According to DFT (PBE), the (10-10) PtSb2 surface (P-3m1, trigonal) (d_slab = 3.5 Å) has an average distance from each atom to its closest neighbor of 2.621 Å, a slab thickness between the outermost nuclei of 1.584 Å and a shortest interatomic distance of 2.621 Å.

At the DFT (PBE) level, the (010) ordered GeS0.2Te0.8 surface (Cm, monoclinic) (d_slab = 4.2 Å) shows an average distance from each atom to its closest neighbor of 2.691 Å, a slab thickness between the outermost nuclei of 2.338 Å and a shortest interatomic distance of 2.423 Å.

According to PBE0@PBE, alpha-Ga2O3 has a calculated band gap of 4.8 eV. When it is measured, the band gap is 5.1 eV (α, corundum).

At the DFT (PBE) level, the (100) Ag2S surface (Cmcm, orthorhombic) (d_slab = 7.0 Å) shows an EA of 4.2 eV. In experiments on Ag2S (P21/c), the electron affinity is 3.66 eV.

According to r2SCAN meta-GGA, a neutral V_Zr center in tetragonal ZrOS (P4/nmm, tetragonal) (periodic cell with 48 atoms) has a calculated widest gap in the density of states around EF of 1.046 eV and a calculated energy separation between the highest filled and lowest empty states of 0.000 eV.

According to revPBE, the (11-20) delta-WN surface (P-6m2, hexagonal) (d_slab = 4.3 Å) (remark: doubtful: it includes the strain energy of another functional's geometry) has a surface formation energy of 1.9 J/m^2.

According to HSE03, a sheet of Hf2Se3S has an ionization potential (IP) of 6.1 eV.

At the DFT (PBEsol) level, the (10-10) wurtzite AlP surface (d_slab = 13.4 Å) shows an ionization potential (IP) of 5.7 eV.

At the PW91 level, a 2D slab of CdI2-type MgI2 (2L) (remark: doubtful: the result may have an error that comes from the set-up or the analysis) shows an effective mass of electrons of 0.41 m_0.

According to DFT (PBE), a Cl_S center (3-fold site) in Chevrel-phase Mo6SnS8 (1 in every 16 substituted) (remark: doubtful) has a density of states within about 0.4 eV of the Fermi energy of 0.413 states/eV per atom.

At the PBE+D3(BJ) level, a Pb_Bi center in anti-ThCr2Si2-type La2BiO2 (1 in every 5 substituted) (remark: doubtful: it includes the strain energy of another functional's geometry) shows a ΔE_sub of 0.8 eV.

At the DFT (PBEsol) level, Si4C3Ge (Pm) shows a density of states within about 0.4 eV of the Fermi energy of 0.125 states/eV per atom.